Relaxed structures from a DFT study of an O vacancy near the interface of orthorhombic HfO2(100) on amorphous SiO2

They can include metastable forms and reference structures, such as a clean host or a free molecule. Learned potentials proposed many of the starting structures, and made any amorphous part.

A periodic cell (Hf50O173Si37, charge -2), relaxed in r2SCAN:
260
Lattice="11.2608 0 0 0.0512 11.2991 0 0 0 25.829" pbc="T T T"
O 9.643 7.994 0.004
O 11.154 10.235 0.028
O 6.696 1.091 0.124
O 2.874 6.026 0.166
O 4.929 7.646 0.219
O 9.267 1.912 0.269
O 0.344 6.788 0.32
O 7.233 8.863 0.26
O 4.862 4.168 0.389
O 2.44 10.932 0.381
Hf 9.067 4.133 0.948
Hf 2.39 1.859 0.954
Hf 1.091 4.982 0.982
Hf 3.542 9.321 1.112
Hf 11.247 8.596 1.197
Hf 5.866 2.814 1.339
Hf 4.615 5.879 1.308
Hf 6.803 10.71 1.259
Hf 10.415 0.633 1.438
Hf 8.192 7.401 1.406
O 8.752 10.726 1.729
O 4.218 1.615 1.765
O 10.858 3.694 1.828
O 6.558 6.204 1.855
O 1.849 8.434 1.881
O 0.947 1.105 2.444
O 7.661 3.334 2.393
O 2.006 3.41 2.414
O 5.31 10.063 2.388
O 3.18 5.582 2.648
O 8.856 5.604 2.56
O 4.145 7.888 2.643
O 9.887 7.918 2.554
O 6.454 1.032 2.7
O 10.988 10.212 2.666
O 0.705 6.118 2.933
O 5.274 4.041 2.99
O 7.477 8.649 2.979
O 3.014 10.681 3.003
O 9.759 1.635 3.1
Hf 4.594 0.532 3.608
Hf 0.255 2.859 3.618
Hf 7.033 5.119 3.642
Hf 2.413 7.319 3.63
Hf 9.243 9.674 3.725
Hf 7.911 1.824 4.013
Hf 3.406 4.083 4.019
Hf 10.26 6.296 4.028
Hf 5.634 8.573 3.968
Hf 1.258 10.854 3.986
O 3.467 1.986 4.421
O 10.285 4.23 4.497
O 5.796 6.512 4.453
O 1.23 8.765 4.484
O 8.049 11.065 4.497
O 0.495 1.307 5.016
O 7.254 3.571 5.017
O 9.515 8.096 5.046
O 5.034 10.332 5.003
O 2.721 5.826 5.107
O 1.655 3.561 5.191
O 8.43 5.819 5.194
O 3.916 8.062 5.226
O 10.671 10.36 5.246
O 6.14 1.308 5.265
O 9.113 2.024 5.738
O 4.641 4.269 5.692
O 0.158 6.528 5.715
O 6.909 8.801 5.67
O 2.446 11.062 5.697
Hf 2.283 1.824 6.276
Hf 9.055 4.081 6.296
Hf 4.541 6.345 6.283
Hf 0.059 8.627 6.285
Hf 6.819 10.878 6.272
Hf 10.321 0.649 6.633
Hf 5.818 2.884 6.643
Hf 8.073 7.414 6.606
Hf 3.623 9.657 6.61
Hf 1.34 5.137 6.67
O 4.113 1.721 7.11
O 6.387 6.21 7.08
O 1.906 8.504 7.096
O 8.644 10.777 7.125
O 10.877 3.975 7.153
O 0.844 1.155 7.6
O 9.863 7.931 7.624
O 5.395 10.207 7.62
O 7.593 3.43 7.656
O 3.136 5.663 7.675
O 8.725 5.673 7.829
O 4.263 7.958 7.827
O 11.003 10.199 7.819
O 6.489 1.166 7.895
O 1.973 3.406 7.871
O 0.747 6.248 8.344
O 7.495 8.531 8.316
O 3.057 10.754 8.334
O 9.725 1.744 8.398
O 5.215 3.95 8.379
Hf 4.719 0.635 8.924
Hf 6.899 5.195 8.909
Hf 2.496 7.441 8.88
Hf 9.183 9.711 8.874
Hf 0.194 2.884 8.971
Hf 10.154 6.379 9.202
Hf 1.241 10.855 9.21
Hf 7.884 1.901 9.323
Hf 3.387 4.051 9.339
Hf 5.678 8.693 9.292
O 1.191 8.758 9.635
O 5.683 6.612 9.658
O 3.44 1.939 9.788
O 10.252 4.328 9.831
O 8.126 11.175 9.842
O 0.57 1.269 10.15
O 2.695 5.867 10.226
O 9.545 8.135 10.212
O 5.141 10.445 10.23
O 7.285 3.673 10.291
O 8.358 5.938 10.406
O 10.643 10.36 10.358
O 1.601 3.583 10.543
O 3.862 8.218 10.5
O 6.101 1.434 10.565
O 4.652 4.422 10.976
O 11.269 6.558 11.02
O 6.975 8.917 10.96
O 9.101 2.158 11.115
O 2.289 10.837 11.054
Hf 4.422 6.461 11.421
Hf 0.133 8.643 11.416
Hf 8.91 4.203 11.509
Hf 2.407 1.618 11.603
Hf 6.739 10.939 11.635
Hf 10.102 0.472 11.697
Hf 1.216 5.227 11.829
Hf 8.196 7.523 11.844
Hf 5.549 2.955 12.059
O 6.345 6.396 12.137
O 1.809 8.297 12.307
Hf 3.321 9.589 12.416
O 10.792 3.926 12.474
O 8.497 11.085 12.491
O 0.39 1.452 12.671
O 2.966 5.844 12.762
O 9.882 8.139 12.871
O 8.726 5.749 12.985
O 11.004 10.271 12.952
O 3.379 0.478 13.065
O 6.003 1.233 13.137
O 5.321 10.221 13.113
O 1.948 3.287 13.158
O 7.325 3.778 13.206
O 4.577 7.72 13.194
Si 0.359 2.885 13.393
Si 6.069 7.218 13.571
O 7.299 8.221 13.573
Si 4.829 0.344 13.821
O 0.821 5.701 13.81
Si 10.336 9.226 14.003
Si 3.506 3.436 14.075
Si 7.722 5.09 14.114
Si 2.318 5.978 14.32
O 2.768 9.681 14.344
O 6.419 5.986 14.611
O 11.08 2.705 14.867
O 0.299 8.637 14.869
O 3.104 4.765 15.019
O 9.191 9.594 15.097
O 3 2.298 15.246
O 2.478 7.253 15.295
Si 1.871 8.754 15.27
O 4.832 0.555 15.454
O 8.624 4.956 15.471
O 0.449 0.264 15.966
Si 11.121 1.754 16.159
Si 4.127 1.801 16.266
O 9.471 7.331 16.43
O 5.122 3.093 16.47
O 9.562 1.552 16.569
Si 9.174 8.924 16.58
Si 9.375 5.735 16.674
O 1.749 9.392 16.791
O 10.78 4.979 16.998
Si 0.559 10.424 17.144
O 0.632 2.617 17.297
O 7.537 3.063 17.303
O 7.739 9.136 17.37
O 10.38 9.674 17.393
Si 6.058 3.543 17.695
O 3.634 1.445 17.798
Si 8.732 2.14 17.813
Si 11.092 3.793 18.07
O 6.098 5.12 18.106
O 8.646 5.547 18.101
O 0.856 11.292 18.491
O 8.082 0.908 18.621
O 9.763 3.054 18.682
Si 7.047 8.893 18.836
O 5.561 2.725 19.003
Si 7.329 5.785 18.96
O 5.437 9.054 19.14
O 7.27 7.358 19.236
Si 4.218 1.864 19.265
O 0.699 4.339 19.297
O 1.284 6.908 19.669
Si 8.409 0.062 19.947
O 7.774 9.907 19.87
Si 0.318 10.937 19.967
O 4.641 0.542 20.077
O 0.542 9.361 20.093
O 10.028 11.227 20.133
O 3.285 2.688 20.334
Si 1.172 5.439 20.343
O 7.469 5.072 20.399
O 3.082 8.743 20.405
Si 1.554 8.232 20.567
Si 4.691 8.799 20.578
O 2.64 5.119 20.907
O 0.996 0.492 21.11
O 7.897 0.9 21.205
O 5.085 4.366 21.166
O 5.194 7.45 21.323
Si 3.572 3.913 21.393
O 0.187 5.516 21.634
Si 4.662 0.205 21.666
Si 6.58 4.636 21.669
O 5.09 9.944 21.661
O 1.091 7.923 22.091
O 7.23 3.286 22.248
O 3.246 0.431 22.348
Si 7.205 1.69 22.394
Si 1.681 0.69 22.543
O 5.694 1.132 22.495
O 6.489 5.784 22.811
Si 0.46 6.603 22.816
Si 5.453 7.033 22.873
O 3.387 3.674 22.992
O 1.394 2.171 23.13
O 4.07 6.693 23.617
O 1.214 10.91 23.643
O 8.06 1.401 23.742
O 10.357 6.766 23.657
O 6.156 8.233 23.726
O 1.617 6.188 23.846
Si 2.52 2.872 24.116
Si 2.816 6.961 24.65
O 3.312 1.748 24.938
O 2.644 8.491 25.13
Si 7.895 1.931 25.24
Si 5.853 8.689 25.234
Si 1.137 11.082 25.236
Si 10.146 6.446 25.254
O 1.88 3.599 25.473
O 10.639 4.801 25.505
O 7.412 3.435 25.583
O 5.181 10.114 25.608
O 0.58 1.253 25.747
O 8.594 5.903 25.788

A periodic cell (Hf50O173Si37, charge +2), relaxed in r2SCAN:
260
Lattice="11.2608 0 0 0.0512 11.2991 0 0 0 25.829" pbc="T T T"
O 2.897 5.998 0.042
O 6.734 1.085 0.116
O 0.402 6.756 0.228
O 4.966 7.644 0.188
O 7.272 8.838 0.274
O 2.466 10.896 0.343
O 9.293 1.935 0.36
O 4.841 4.109 0.416
Hf 2.418 1.813 0.929
Hf 9.112 4.116 0.964
Hf 1.132 4.973 0.953
Hf 3.567 9.265 1.017
Hf 11.27 8.542 1.132
Hf 4.614 5.87 1.222
Hf 6.818 10.691 1.219
Hf 5.886 2.782 1.348
Hf 10.449 0.58 1.411
Hf 8.214 7.345 1.358
O 8.766 10.68 1.736
O 4.24 1.561 1.768
O 10.909 3.698 1.849
O 6.562 6.138 1.833
O 1.882 8.392 1.834
O 0.963 1.052 2.42
O 7.685 3.301 2.427
O 5.349 10.021 2.373
O 2.041 3.336 2.462
O 9.908 7.875 2.504
O 3.183 5.524 2.567
O 8.872 5.568 2.562
O 4.18 7.836 2.607
O 11.018 10.15 2.636
O 6.484 0.99 2.7
O 0.726 6.112 2.907
O 5.294 3.957 3.04
O 7.504 8.556 3.002
O 3.043 10.637 2.997
O 9.791 1.591 3.105
Hf 4.615 0.475 3.57
Hf 0.275 2.805 3.591
Hf 7.036 5.072 3.612
Hf 2.439 7.272 3.56
Hf 9.247 9.626 3.662
Hf 5.651 8.521 3.928
Hf 1.284 10.791 3.927
Hf 7.935 1.788 3.984
Hf 3.427 4.022 3.972
Hf 10.281 6.258 3.982
O 3.507 1.92 4.453
O 10.322 4.201 4.504
O 5.793 6.458 4.459
O 1.263 8.702 4.466
O 8.076 11.018 4.508
O 0.533 1.233 4.977
O 7.277 3.531 5.034
O 9.549 8.04 5.019
O 5.062 10.282 5.013
O 2.75 5.765 5.06
O 1.694 3.485 5.243
O 8.435 5.782 5.178
O 3.925 8.02 5.216
O 10.686 10.295 5.205
O 6.152 1.271 5.282
O 9.141 1.994 5.73
O 4.648 4.21 5.73
O 0.189 6.47 5.713
O 6.92 8.75 5.687
O 2.471 10.985 5.698
Hf 2.32 1.721 6.23
Hf 9.073 4.049 6.237
Hf 4.548 6.288 6.232
Hf 0.097 8.56 6.21
Hf 6.836 10.821 6.234
Hf 10.344 0.584 6.518
Hf 8.105 7.367 6.549
Hf 5.829 2.832 6.618
Hf 1.366 5.071 6.624
Hf 3.664 9.587 6.589
O 10.908 3.92 7.132
O 6.395 6.174 7.087
O 1.925 8.471 7.12
O 8.653 10.74 7.129
O 4.11 1.695 7.206
O 0.831 1.101 7.522
O 9.884 7.897 7.606
O 7.589 3.404 7.658
O 3.139 5.601 7.66
O 5.428 10.15 7.683
O 8.772 5.626 7.793
O 4.277 7.894 7.832
O 11.022 10.133 7.754
O 6.516 1.097 7.888
O 1.974 3.362 8.031
O 0.768 6.196 8.339
O 3.083 10.739 8.343
O 9.755 1.73 8.351
O 7.516 8.451 8.35
O 5.218 3.887 8.488
Hf 6.912 5.191 8.833
Hf 2.499 7.319 8.82
Hf 9.222 9.673 8.815
Hf 4.735 0.573 8.908
Hf 0.133 2.846 8.879
Hf 10.176 6.395 9.14
Hf 1.222 10.762 9.071
Hf 7.926 1.87 9.22
Hf 5.709 8.606 9.286
Hf 3.408 3.932 9.396
O 5.623 6.474 9.704
O 1.263 8.693 9.661
O 10.305 4.327 9.813
O 8.386 11.222 9.885
O 0.687 1.221 9.996
O 3.559 1.893 10.015
O 9.573 8.134 10.221
O 7.289 3.669 10.295
O 2.722 5.739 10.307
O 8.353 5.966 10.334
O 10.718 10.319 10.291
O 4.984 10.361 10.341
O 6.212 1.344 10.451
O 3.858 8.034 10.476
O 1.682 3.489 10.905
O 0.032 6.547 11.001
O 6.906 8.917 10.956
O 9.052 2.212 11.123
O 2.271 10.783 11.076
O 4.584 4.16 11.294
Hf 8.979 4.301 11.415
Hf 0.132 8.648 11.401
Hf 2.119 1.503 11.48
Hf 4.421 6.249 11.499
Hf 9.784 0.357 11.551
Hf 8.185 7.578 11.794
Hf 6.468 11.008 11.83
Hf 6.055 2.912 11.856
Hf 1.193 5.267 11.92
Hf 3.415 9.348 11.952
O 6.355 6.366 12.124
O 1.831 8.273 12.348
O 0.201 1.492 12.444
O 10.729 4.032 12.491
O 8.303 11.016 12.529
O 10.905 10.348 12.84
O 5.911 1.349 12.938
O 8.731 5.82 12.919
O 9.851 8.189 12.865
O 7.412 3.809 13.147
O 2.999 5.648 13.063
O 4.566 7.711 13.103
O 4.846 10.421 13.089
O 3.093 1.153 13.207
Si 11.161 2.757 13.352
Si 6.062 7.232 13.533
O 7.228 8.298 13.53
O 0.697 5.981 13.773
Si 10.272 9.342 13.947
O 1.293 3.207 14.048
Si 3.823 0.02 14.087
Si 7.759 5.154 14.057
O 2.761 10.064 14.28
Si 2.145 6.138 14.428
O 10.144 2.315 14.523
O 6.418 5.991 14.563
O 0.315 8.852 14.774
O 9.151 9.767 15.034
O 2.529 7.541 15.148
Si 1.86 9.019 15.192
O 8.654 5.023 15.406
O 4.413 0.524 15.515
Si 1.761 3.5 15.555
O 2.304 4.993 15.643
O 0.29 0.396 15.85
Si 10.644 1.705 15.92
O 2.697 2.346 16.035
O 9.279 7.51 16.308
Si 4.088 1.738 16.548
O 5.118 2.999 16.519
Si 9.063 9.109 16.527
O 0.373 3.05 16.568
Si 9.269 5.936 16.604
O 1.741 9.668 16.691
O 9.383 1.408 16.812
O 10.764 5.363 16.932
Si 0.469 10.594 17.098
O 7.644 9.345 17.314
O 10.336 9.774 17.319
O 7.533 3.137 17.374
Si 6.03 3.592 17.726
Si 11.055 4.098 17.876
Si 8.685 2.244 18.004
O 6.029 5.191 18.008
O 8.575 5.617 18.009
O 3.841 1.263 18.076
O 0.674 0.245 18.391
O 9.894 3.208 18.529
Si 7.012 9.007 18.807
Si 7.252 5.864 18.883
O 8.099 1.18 19.02
O 0.874 4.427 18.996
O 5.589 2.856 19.082
O 7.212 7.441 19.072
O 5.437 9.196 19.22
Si 4.399 1.85 19.494
O 1.422 6.951 19.561
O 0.769 9.461 19.793
O 7.869 9.923 19.816
Si 0.397 11.014 19.904
Si 8.481 0.05 20.118
Si 1.266 5.471 20.195
O 10.109 11.2 20.199
O 5.016 0.645 20.337
O 7.422 5.12 20.296
O 3.35 2.619 20.47
Si 1.599 8.282 20.481
O 3.15 8.733 20.549
Si 4.758 8.832 20.677
O 2.681 5.073 20.812
O 1.138 0.494 21.05
O 5.097 4.381 21.224
O 5.338 7.454 21.305
Si 3.592 3.921 21.447
O 0.225 5.53 21.444
O 7.957 0.617 21.5
Si 6.63 4.603 21.612
O 5.159 9.923 21.814
Si 4.814 0.201 21.889
O 0.887 8.002 21.915
O 7.298 3.2 22.042
O 3.331 0.441 22.397
Si 1.757 0.682 22.524
Si 7.291 1.657 22.496
Si 0.433 6.619 22.663
O 5.803 1.098 22.804
O 6.602 5.727 22.783
Si 5.573 6.988 22.848
O 3.368 3.75 23.044
O 1.436 2.156 23.113
O 1.667 6.284 23.64
O 4.166 6.68 23.569
O 10.366 6.652 23.579
O 1.247 10.894 23.6
O 6.285 8.165 23.728
O 8.232 1.558 23.802
Si 2.532 2.865 24.121
Si 2.858 6.952 24.53
O 3.337 1.741 24.934
O 2.702 8.474 25.065
Si 10.179 6.39 25.189
Si 5.92 8.665 25.2
Si 1.159 11.052 25.191
Si 7.942 1.963 25.3
O 1.886 3.561 25.494
O 10.672 4.759 25.506
O 5.241 10.094 25.564
O 0.597 1.215 25.728
O 7.417 3.446 25.658
O 8.627 5.857 25.768
O 9.674 7.937 25.776
O 11.179 10.202 25.825

A periodic cell (Hf50O173Si37), relaxed in r2SCAN:
260
Lattice="11.2608 0 0 0.0512 11.2991 0 0 0 25.829" pbc="T T T"
O 9.635 7.988 0.023
O 11.172 10.23 0.025
O 6.718 1.069 0.095
O 2.862 6.025 0.175
O 4.918 7.645 0.215
O 9.276 1.887 0.255
O 0.326 6.766 0.343
O 7.223 8.839 0.271
O 4.86 4.144 0.419
O 2.456 10.933 0.396
Hf 2.412 1.847 0.94
Hf 9.07 4.109 0.937
Hf 1.08 4.955 0.952
Hf 3.545 9.312 1.119
Hf 11.255 8.588 1.19
Hf 6.813 10.699 1.241
Hf 5.886 2.783 1.334
Hf 4.615 5.878 1.286
Hf 10.427 0.614 1.425
Hf 8.195 7.383 1.415
O 8.763 10.691 1.735
O 4.235 1.582 1.769
O 10.863 3.672 1.828
O 6.549 6.182 1.876
O 1.849 8.418 1.908
O 0.957 1.086 2.447
O 7.678 3.312 2.399
O 2.021 3.395 2.423
O 5.337 10.044 2.399
O 8.861 5.581 2.569
O 9.905 7.894 2.561
O 6.479 1.012 2.694
O 3.236 5.559 2.675
O 4.154 7.876 2.654
O 11.001 10.191 2.672
O 5.3 3.958 3.037
O 0.73 6.084 2.954
O 7.492 8.605 3.011
O 3.03 10.656 3.019
O 9.77 1.61 3.105
Hf 4.617 0.505 3.598
Hf 0.271 2.832 3.603
Hf 7.033 5.083 3.638
Hf 2.42 7.284 3.619
Hf 9.249 9.647 3.716
Hf 7.926 1.798 4.007
Hf 3.428 4.043 4.015
Hf 10.27 6.266 4.014
Hf 5.642 8.543 3.967
Hf 1.272 10.825 3.976
O 3.472 1.94 4.441
O 10.293 4.199 4.509
O 5.794 6.471 4.483
O 1.258 8.735 4.511
O 8.06 11.039 4.511
O 0.507 1.274 5.018
O 7.271 3.54 5.044
O 5.042 10.3 5.006
O 2.737 5.793 5.127
O 9.532 8.063 5.055
O 1.667 3.529 5.206
O 8.432 5.791 5.197
O 10.684 10.319 5.249
O 6.139 1.28 5.272
O 3.927 8.034 5.252
O 4.643 4.224 5.734
O 0.166 6.49 5.733
O 6.916 8.764 5.69
O 2.444 11.024 5.73
O 9.123 1.993 5.754
Hf 2.294 1.785 6.262
Hf 9.069 4.055 6.276
Hf 4.547 6.307 6.277
Hf 0.083 8.584 6.269
Hf 6.818 10.834 6.266
Hf 10.334 0.604 6.596
Hf 5.83 2.836 6.643
Hf 8.095 7.38 6.59
Hf 3.622 9.614 6.609
Hf 1.36 5.103 6.659
O 6.39 6.181 7.116
O 1.91 8.467 7.146
O 8.655 10.732 7.132
O 4.108 1.692 7.153
O 10.897 3.935 7.158
O 0.845 1.123 7.605
O 9.879 7.905 7.639
O 5.38 10.161 7.612
O 7.608 3.391 7.692
O 3.147 5.618 7.707
O 8.745 5.638 7.813
O 11.035 10.165 7.826
O 6.482 1.112 7.893
O 1.996 3.366 7.898
O 4.252 7.907 7.855
O 7.505 8.474 8.337
O 9.754 1.68 8.394
O 5.236 3.894 8.443
O 0.766 6.214 8.367
O 3.052 10.737 8.398
Hf 4.694 0.606 8.932
Hf 0.195 2.845 8.925
Hf 6.907 5.174 8.889
Hf 2.499 7.384 8.905
Hf 9.207 9.666 8.857
Hf 10.168 6.347 9.187
Hf 1.221 10.817 9.198
Hf 7.919 1.847 9.26
Hf 3.404 4.026 9.328
Hf 5.677 8.609 9.269
O 5.619 6.486 9.701
O 1.265 8.767 9.707
O 10.211 4.27 9.789
O 8.144 11.129 9.831
O 3.509 1.976 9.921
O 0.637 1.237 10.157
O 9.556 8.095 10.229
O 5.173 10.373 10.179
O 2.715 5.798 10.302
O 7.22 3.628 10.372
O 8.346 5.902 10.386
O 10.671 10.323 10.358
O 6.142 1.358 10.513
O 1.567 3.54 10.532
O 3.863 8.145 10.544
O 6.947 8.832 10.947
O 9.073 2.11 11.038
O 11.265 6.466 11.012
O 4.556 4.24 11.185
O 2.407 10.987 11.3
Hf 0.111 8.567 11.434
Hf 8.984 4.194 11.456
Hf 4.394 6.374 11.499
Hf 2.178 1.763 11.595
Hf 6.771 10.839 11.567
Hf 10.03 0.396 11.723
Hf 8.206 7.498 11.848
Hf 5.869 2.877 11.878
Hf 1.232 5.157 11.928
O 6.318 6.412 12.167
O 1.798 8.196 12.311
Hf 3.322 9.459 12.331
O 8.525 10.783 12.425
O 10.796 3.94 12.456
O 0.35 1.485 12.652
O 4.089 1.75 12.74
O 9.878 8.09 12.906
O 11.031 10.223 12.926
O 8.668 5.697 12.957
O 3.027 5.801 12.98
O 5.062 10.562 12.968
O 6.478 1.231 13.084
O 2.078 3.348 13.074
O 7.099 3.836 13.224
O 4.589 7.826 13.179
Si 10.563 2.573 13.405
O 7.283 8.29 13.545
Si 6.061 7.287 13.575
Si 5.037 0.741 13.654
O 0.708 5.897 13.75
Si 10.325 9.224 14.002
Si 7.642 5.119 14.106
O 2.702 9.846 14.209
Si 2.168 6.09 14.382
O 6.379 6.062 14.629
Si 1.97 3.35 14.671
O 0.331 2.832 14.879
O 0.306 8.679 14.874
O 9.188 9.632 15.085
Si 1.881 8.897 15.206
O 4.862 0.895 15.269
O 2.389 4.754 15.326
O 2.521 7.392 15.251
O 8.57 4.976 15.438
O 2.707 2.183 15.47
O 0.36 0.343 15.998
Si 11.156 1.858 16.206
Si 4.084 1.932 16.271
O 9.554 1.879 16.376
O 4.921 3.326 16.45
O 9.438 7.364 16.368
Si 9.32 5.778 16.64
Si 9.159 8.957 16.57
O 1.788 9.534 16.721
O 10.725 5.006 16.948
O 7.399 3.121 17.165
Si 0.545 10.472 17.151
O 0.603 2.69 17.391
O 7.725 9.169 17.352
O 10.388 9.68 17.377
Si 5.968 3.685 17.645
Si 8.652 2.268 17.675
O 3.724 1.433 17.783
Si 10.998 3.881 18.097
O 6.062 5.247 18.081
O 8.597 5.606 18.065
O 8.121 0.953 18.437
O 0.808 0.015 18.501
O 9.637 3.15 18.624
Si 7.024 8.96 18.828
O 5.543 2.836 18.951
Si 7.304 5.87 18.962
O 5.407 9.071 19.119
Si 4.26 1.905 19.261
O 0.577 4.428 19.324
O 7.303 7.441 19.269
O 1.267 6.958 19.69
Si 8.384 0.187 19.839
O 7.714 10.046 19.81
Si 0.281 10.972 19.973
O 9.945 0.015 20.066
O 4.743 0.609 20.072
O 0.473 9.392 20.112
O 3.283 2.704 20.303
O 7.431 5.115 20.376
Si 1.129 5.494 20.367
O 3.038 8.82 20.392
Si 1.519 8.287 20.584
Si 4.652 8.834 20.558
O 2.593 5.115 20.894
O 0.957 0.506 21.127
O 7.87 1.091 21.056
O 5.055 4.403 21.145
O 5.128 7.477 21.307
Si 3.55 3.928 21.375
O 5.078 9.968 21.639
Si 4.693 0.238 21.655
Si 6.547 4.684 21.656
O 0.155 5.57 21.658
O 1.084 7.968 22.116
O 3.259 0.49 22.289
O 7.194 3.35 22.268
Si 7.219 1.75 22.351
Si 1.692 0.7 22.535
O 5.738 1.124 22.508
O 6.456 5.834 22.792
Si 0.44 6.651 22.836
Si 5.412 7.073 22.856
O 3.38 3.68 22.976
O 1.39 2.17 23.139
O 4.042 6.723 23.621
O 1.271 10.903 23.644
O 8.095 1.434 23.687
O 10.337 6.796 23.678
O 6.125 8.267 23.712
O 1.589 6.212 23.866
Si 2.527 2.871 24.104
Si 2.796 6.973 24.662
O 3.328 1.753 24.931
Si 7.913 1.917 25.202
O 2.615 8.496 25.168
Si 5.846 8.689 25.231
Si 1.162 11.073 25.232
Si 10.133 6.44 25.262
O 1.888 3.592 25.467
O 10.631 4.786 25.494
O 7.42 3.414 25.584
O 5.178 10.112 25.625
O 0.598 1.242 25.75
O 8.59 5.89 25.802
